First-principles data

Nb2ZrN3 (space group I4/mmm) was studied in PBE, where its near-Fermi-level density of states (DOS, window half-width ≈ 0.2 eV) equals 0.413 states/eV per atom. Within PBEsol, HfZr2Nb2N5 (space group Immm) (+3% biaxial strain in the (001) plane, other dimensions held) is found to have a near-Fermi-level density of states (DOS, window half-width ≈ 0.2 eV) of 0.430 states/eV per atom, a strain energy E<sub>s</sub> of 38.14 meV/atom and an average in-plane stress (σ<sub>xx</sub> + σ<sub>yy</sub>)/2 (tensile > 0) of 17.42 GPa. Within PBE+D3(BJ), TaSnSe<sub>4</sub> (space group #164) (-3% biaxial strain in the (0001) plane) is found to have a near-Fermi-level density of states (DOS, window half-width ≈ 0.2 eV) of 0.294 states/eV per atom, a strain energy E<sub>s</sub> of 20.79 meV/atom and an average in-plane stress (σ<sub>xx</sub> + σ<sub>yy</sub>)/2 (tensile > 0) of -4.962 GPa. Within PBE+D3(BJ), AgF2 (space group P42/mnm) is found to have a near-Fermi-level density of states (DOS, window half-width ≈ 0.2 eV) of 0.607 states/eV per atom and a structural energy difference relative to the Pbca form of 18.90 meV/atom. Within RPBE, Pb3Si (space group P-4m2) (on the lattice of Sn3Si) is found to have a near-Fermi-level density of states (DOS, window half-width ≈ 0.2 eV) of 0.197 states/eV per atom. Ti<sub>6</sub>ZnAlC<sub>2</sub> (space group #123) was studied in r2SCAN, where its near-Fermi-level density of states (DOS, window half-width ≈ 0.2 eV) equals 0.569 states/eV per atom. Within PBE, Sr<sub>2</sub>VNbO<sub>6</sub> (space group #123) (-2.25% biaxial strain in the (001) plane, other dimensions held) is found to have a near-Fermi-level density of states (DOS, window half-width ≈ 0.2 eV) of 0.307 states/eV per atom, a near-E<sub>F</sub> spin polarization of 44.00 %, a largest on-site spin moment of 1.073 μ_B, a strain energy E<sub>s</sub> of 16.00 meV/atom and an average in-plane stress (σ<sub>xx</sub> + σ<sub>yy</sub>)/2 (tensile > 0) of -9.248 GPa. Nb<sub>2</sub>Se<sub>5</sub> (space group #139) (at 4 GPa) was studied in r2SCAN, where its near-Fermi-level density of states (DOS, window half-width ≈ 0.2 eV) equals 0.434 states/eV per atom. MnFePtCo (space group #99) was studied in LDA, where its near-Fermi-level density of states (DOS, window half-width ≈ 0.2 eV) equals 0.764 states/eV per atom, its Fermi velocity averaged over the Fermi surface equals 2.961 10⁵ m/s, its near-E<sub>F</sub> spin polarization equals -52.47 % and its largest on-site spin moment equals 3.336 μ_B. Within PBEsol, B1 lanthanum monosulfide is found to have a near-Fermi-level density of states (DOS, window half-width ≈ 0.2 eV) of 0.547 states/eV per atom, a Fermi velocity averaged over the Fermi surface of 7.217 10⁵ m/s and a melting point of 2628 K. When it is measured, the melting point is 2327 °C (NaCl type). Within LDA, C54 titanium disilicide (+2.4% uniaxial strain along [010]) (remark: doubtful: the average over energy may be far from the value at the Fermi level itself, and can even change the other way) is found to have a near-Fermi-level density of states (DOS, window half-width ≈ 0.2 eV) of 0.386 states/eV per atom. Within r2SCAN, CoRh2 (space group Fm-3m) is found to have a near-Fermi-level density of states (DOS, window half-width ≈ 0.2 eV) of 0.990 states/eV per atom, a Fermi velocity averaged over the Fermi surface of 3.728 10⁵ m/s, a near-E<sub>F</sub> spin polarization of -20.90 % and a largest on-site spin moment of 2.263 μ_B. Within PBEsol, WRu<sub>2</sub> (space group #227) (on the lattice of NbRu2) is found to have a near-Fermi-level density of states (DOS, window half-width ≈ 0.2 eV) of 1.391 states/eV per atom. zirconium thallium carbide (Zr<sub>2</sub>TlC) (space group #194) (-3% biaxial strain in the (11-20) plane) was studied in PBEsol, where its near-Fermi-level density of states (DOS, window half-width ≈ 0.2 eV) equals 0.310 states/eV per atom and its average in-plane stress (σ<sub>xx</sub> + σ<sub>yy</sub>)/2 (tensile > 0) equals -9.351 GPa. Within LDA (VWN), delta-titanium nitride is found to have a near-Fermi-level density of states (DOS, window half-width ≈ 0.2 eV) of 0.406 states/eV per atom and a Fermi velocity averaged over the Fermi surface of 7.269 10⁵ m/s. Within LDA, SiTe<sub>3</sub>S (space group #8) is found to have a near-Fermi-level density of states (DOS, window half-width ≈ 0.2 eV) of 0.307 states/eV per atom. HfNbN2 (space group P-6m2) was studied in r2SCAN+rVV10, where its near-Fermi-level density of states (DOS, window half-width ≈ 0.2 eV) equals 0.329 states/eV per atom and its Fermi velocity averaged over the Fermi surface equals 4.743 10⁵ m/s. Within PBEsol, PtPd<sub>3</sub>Ge<sub>2</sub>Si<sub>2</sub> (space group #6) (+2.25% shear strain between [010] and [001]) is found to have a near-Fermi-level density of states (DOS, window half-width ≈ 0.2 eV) of 0.243 states/eV per atom, a strain energy E<sub>s</sub> of 1.823 meV/atom and a shear stress τ of 1.752 GPa. Within LDA, ScVH<sub>2</sub> (space group #47) (on the lattice of ScNbH2) is found to have a near-Fermi-level density of states (DOS, window half-width ≈ 0.2 eV) of 0.666 states/eV per atom. TiTaRu2 (space group P4/mmm) was studied in PBE, where its near-Fermi-level density of states (DOS, window half-width ≈ 0.2 eV) equals 0.827 states/eV per atom and its Fermi velocity averaged over the Fermi surface equals 2.977 10⁵ m/s. Within PBE, B20 NiSi (space group P213) (+1.5% uniaxial strain along [110]) is found to have a near-Fermi-level density of states (DOS, window half-width ≈ 0.2 eV) of 0.343 states/eV per atom, a strain energy E<sub>s</sub> of 1.244 meV/atom and a uniaxial stress (tension positive) of 1.978 GPa. Within PBEsol, ordered Hf<sub>0.25</sub>Ti<sub>0.75</sub>Si (space group #6) (-2% biaxial strain in the (001) plane) is found to have a near-Fermi-level density of states (DOS, window half-width ≈ 0.2 eV) of 0.297 states/eV per atom, a strain energy E<sub>s</sub> of 12.16 meV/atom and an average in-plane stress (σ<sub>xx</sub> + σ<sub>yy</sub>)/2 (tensile > 0) of -6.074 GPa. Within PW91, alpha-tin (space group #227) (-1.6% uniaxial strain along [001]) is found to have a near-Fermi-level density of states (DOS, window half-width ≈ 0.2 eV) of 0.063 states/eV per atom. Within PBE, PtAl2 (space group I4/mmm) is found to have a near-Fermi-level density of states (DOS, window half-width ≈ 0.2 eV) of 0.241 states/eV per atom, a Fermi velocity averaged over the Fermi surface of 9.672 10⁵ m/s, a modulus of rigidity (Hill average) of 45.26 GPa, a VRH-averaged elastic modulus E of 123.0 GPa, an elastic stiffness constant C<sub>11</sub> of 166.4 GPa and an elastic stiffness constant C<sub>12</sub> of 155.0 GPa.